At the rev-vdW-DF2 level, the elementary step Mo(NH2)(CO)5* → Mo(CO)5* + NH2* on the Mo/N termination of β-Mo2N(001) shows a Mo-N distance in the transition state (breaking bond) of 3.40 Å, a magnitude of the transition state's imaginary frequency (rigid slab) of 180 cm-1, a net Bader charge on the adsorbate in the transition state of -1.81 e and a zero-point correction to the forward barrier of -0.06 eV.
At the rev-vdW-DF2 level, the reaction MoCp(CO)2(NO)* → MoCp(CO)2* + NO* on Mo(111) (remark: it probably has a faster way to split) shows a Mo-N distance in the transition state (breaking bond) of 2.66 Å, a magnitude of the transition state's imaginary frequency (rigid slab) of 18 cm-1, a net Bader charge on the adsorbate in the transition state of -2.85 e and a zero-point correction to the forward barrier of -0.01 eV.